Crystal & Symmetry & Method & Result \\
\hline
LaNi$_2$Cu$_2$ & I4/mmm & DFT-r2SCAN & 450 nm reflectance 61 %; 550 nm reflectance 55 %; 633 nm reflectance 55 %; 650 nm reflectance 55 % \\
La$_4$In$_3$Si & Pmm2 & DFT-r2SCAN & In–Si nearest-neighbor distance 2.80 Å; nearest-neighbour In–In distance 2.90 Å; La–Si nearest-neighbor distance 3.27 Å; La–In nearest-neighbor distance 3.33 Å \\
MoAlB MAB phase & - & DFT-r2SCAN & principal EFG component V$_{zz}$ at the Mo site 2.64 ×10²¹ V/m²; quadrupole asymmetry parameter for molybdenum 0.47; magnitude of e²qQ/h at the Mo site 1.40 MHz; highest-frequency Mo NQR line 0.405 MHz; principal EFG component V$_{zz}$ at the Al site -1.21 ×10²¹ V/m²; quadrupole asymmetry parameter for aluminum 0.54 \\
NaTl$_2$VBr$_6$ & R$\bar{3}$ & r2SCAN+U+rVV10 & principal EFG component V$_{zz}$ at the Na site 0.21 ×10²¹ V/m²; quadrupole asymmetry parameter for sodium 0.00; magnitude of e²qQ/h at the Na site 0.535 MHz; highest-frequency Na NQR line 0.268 MHz; principal EFG component V$_{zz}$ at the Tl site 6.18 ×10²¹ V/m²; quadrupole asymmetry parameter for thallium 0.00 \\